As measured, Zn2TiO4 (cubic inverse spinel, Fd-3m) has an optical gap of 3.56 eV (direct Tauc plot, phase assigned within multiphase powder, diffuse reflectance Tauc plot). monoclinic zinc orthotitanate (Zn₂TiO₄) [C2, no. 5] was studied in r2SCAN with spin–orbit coupling, where its r2SCAN band gap with spin-orbit coupling equals 2.59 eV. monoclinic NiBi₂CaO₆ [P2₁/c, no. 14] was studied in r2SCAN with spin–orbit coupling, where its r2SCAN band gap with spin-orbit coupling equals 1.01 eV. Within r2SCAN with spin–orbit coupling, C14H17N3 [P-1] is found to have a r2SCAN band gap with spin-orbit coupling of 2.85 eV. Within r2SCAN with spin–orbit coupling, orthorhombic TaCuK₂Se₄ [Fddd, no. 70] is found to have a r2SCAN band gap with spin-orbit coupling of 2.19 eV.